Computed values

We ran DFT (r2SCAN) on hexagonal NiPt3Si2 in P-62m and found that its net magnetic moment μ is 0.00 Bohr magnetons per atom.
We ran hybrid DFT (HSE06) on monoclinic LiMgAgC4 in P2/c and found that its calculated direct band gap is 3.62 eV.
We ran hybrid DFT (HSE06) on trigonal LiBaPO4 (lithium barium phosphate) in P31c and found that its calculated direct band gap is 6.37 eV.
We ran hybrid DFT (HSE06) on monoclinic CoRhTe2I2 in Cm and found that its calculated energy gap is 1.03 eV.
We ran DFT (r2SCAN) on Sc2Ni2AsP in Pmn21 and found that its average volume per atom is 14.5 Å³ per atom.
When tetragonal EuBi2O4Cl in P4/mmm is calculated with DFT-PBEsol, the energy to promote an f electron to empty band states (Hubbard-I limit) is 7.8 eV.
We ran DFT (r2SCAN) on NaLiGd2O4 in P21 and found that its enthalpy of formation is -2.99 eV/atom.
We ran r2SCAN+rVV10 on LiCrVTe3 in R-3 and found that its average volume per atom is 22.9 Å³ per atom.